crystal & symmetry & case & method & remark & surface energy γ [J/m²] & observed \\
\hline
(10$\bar{1}$0) hcp Al surface & - & 4.9 Å thick film & DFT-PBEsol & doubtful: it includes the strain energy of another functional's geometry & 0.90 & Al (Fm-3m): mean surface energy 1.08 J/m² (polycrystal) \\
(100) CuCoCr surface & Imm2, orthorhombic & 3.7 Å thick film & DFT-PBEsol & doubtful & 2.80 & - \\
(110) zinc-blende ScN surface & - & 10.3 Å thick film & PET-OMat-S (machine-learned potential) & - & 1.51 & - \\
(100) SnSrP surface & P4/nmm, tetragonal & 8.6 Å thick film & DFT-PBEsol & - & 0.77 & - \\
(11$\bar{2}$0) CoPdO$_2$ delafossite surface & - & 8.6 Å thick film & PET-OMat-S (machine-learned potential) & - & 1.24 & - \\
Si2CGe & P3m1 & (11-20) surface, 3.5 Å film & DFT-PBE & - & 0.31 & - \\
(11$\bar{2}$0) ordered Cd$_{0.8}$Hg$_{0.2}$S surface & R3m, rhombohedral & 6.3 Å thick film & DFT-PBE & - & 0.34 & - \\
BaTeO3 & P21/m & (001) surface, 20.3 Å film & SCAN & doubtful: it includes the strain energy of another functional's geometry & 0.22 & - \\